Compound & Space group & Case & Functional & Remark & Result \\
\hline
zinc-blende GaSb & F-43m & Hf on Ga's site & HSE06 & this method missed its lab check & max. stable charge state q 1 e \\
tetragonal PbTiO3 & P4mm & interstitial Cl & r2SCAN with HSE06 band edges & a lower state may be missing; the guest may have taken a host atom's site & max. stable charge state q 1 e; lowest stable charge state -1 e \\
ferroelectric orthorhombic hafnia & - & bismuth incorporated on the hafnium sublattice & HSE06 & this method missed its lab check & max. stable charge state q 1 e; lowest stable charge state -1 e \\
wurtzite GaN & P63mc & Cl on N's site & DD-RSH-CAM & a further charge may be stable & max. stable charge state q 2 e; lowest stable charge state 0.00 e \\
3R-indium monoselenide & - & boron incorporated on the selenium sublattice, Wyckoff 3a site, 3-fold coordinated by In, mean neighbour distance 2.65 Å & HSE06 & - & max. stable charge state q 0.00 e; lowest stable charge state -1 e \\
α-niobium dioxide & I41/a & hydrogen incorporated on the oxygen sublattice, site 16f (3 × Nb, mean bond length 2.04 Å) & DD-RSH-CAM & a lower state may be missing; a further charge may be stable; this method missed its lab check & max. stable charge state q 1 e; lowest stable charge state -1 e \\
tetragonal BTO & P4mm & molybdenum incorporated on the titanium sublattice & DD-RSH-CAM & the perfect host is probably unstable at 0 K; a further charge may be stable & max. stable charge state q 2 e; lowest stable charge state -3 e \\
molybdenite (molybdenum disulphide) & P63/mmc & cobalt incorporated on the molybdenum sublattice & r2SCAN+rVV10 with HSE06 band edges & a charge may not be stable; this method missed its lab check & max. stable charge state q 1 e \\